Simulation summary

| Crystal | Space group | Case | Method | Remark | Result |
|---|---|---|---|---|---|
| Hf3Ge2 | No. 127 | chromium on the germanium site, 1 in 12 | HSE06 | - | mean density of states in a window of roughly ±0.4 eV centred on EF 0.470 states/eV per atom |
| CaIr2Sn2 | No. 67 | zirconium on the calcium site, 1 in 6 | r2SCAN | - | mean density of states in a window of roughly ±0.4 eV centred on EF 0.403 states/eV per atom |
| ScRh2Ni | No. 123 | silver on the rhodium site, 1 in 16 | HSE06 | - | mean density of states in a window of roughly ±0.4 eV centred on EF 0.698 states/eV per atom |
| SrRuIrGa2 | I-4m2 | neutral Ir-on-Ga antisite, 25-atom cell | r2SCAN | doubtful: the average over energy may be far from the value at the Fermi level itself, and can even change the other way | mean density of states in a window of roughly ±0.4 eV centred on EF 0.674 states/eV per atom |
| CrFe2Ni9 | No. 123 | - | PBEsol | - | mean density of states in a window of roughly ±0.4 eV centred on EF 1.023 states/eV per atom; spin polarization near the Fermi level -11.93 %; largest single-site spin moment (m_max) 2.942 μB |
| Ge6Si5C | No. 25 | indium on the silicon site (site 2 of 5), 1 in 20 | r²SCAN+SOC | - | mean density of states in a window of roughly ±0.4 eV centred on EF 0.091 states/eV per atom |
| Ta3Pd | No. 223 | neutral tantalum vacancy, 32-atom cell | OFR2 | - | mean density of states in a window of roughly ±0.4 eV centred on EF 0.855 states/eV per atom |
| Si4CGe3 | No. 25 | phosphorus on the silicon site (site 8 of 8), 12.5% P | HSE06 | - | mean density of states in a window of roughly ±0.4 eV centred on EF 0.073 states/eV per atom |
| A15 Nb3Ge | Pm-3n | Co substituting for Ge, 1 in 8 | HISS | - | mean density of states in a window of roughly ±0.4 eV centred on EF 0.744 states/eV per atom |
| Fe3B2 | No. 127 | manganese on the iron site (4-fold site), 1 in 24 | PBEsol | - | mean density of states in a window of roughly ±0.4 eV centred on EF 0.792 states/eV per atom; spin polarization near the Fermi level -17.69 %; total spin moment per cell 40.56 μB; largest single-site spin moment (m_max) 1.898 μB |
| Li3Tl | No. 225 | - | vdW-DF | - | mean density of states in a window of roughly ±0.4 eV centred on EF 0.394 states/eV per atom |
| Hf2ZrAl | No. 123 | lead on the aluminum site, 1 in 8 | r2SCAN | - | mean density of states in a window of roughly ±0.4 eV centred on EF 0.815 states/eV per atom |
| ScNi2P2 | No. 164 | neutral antisite nickel on the phosphorus sublattice, 30-atom cell | r²SCAN+rVV10 | - | mean density of states in a window of roughly ±0.4 eV centred on EF 0.670 states/eV per atom |
| Pt7Cu | No. 225 | - | r2SCAN | - | mean density of states in a window of roughly ±0.4 eV centred on EF 1.129 states/eV per atom |
| Sr2IrZn | R3m | neutral Ir vacancy, 28-atom cell | HSE06 | - | mean density of states in a window of roughly ±0.4 eV centred on EF 0.502 states/eV per atom |
| MgLaNi2As2 | C2/m | Cd substituting for Mg, 1 in 4 | r2SCAN | - | mean density of states in a window of roughly ±0.4 eV centred on EF 0.476 states/eV per atom |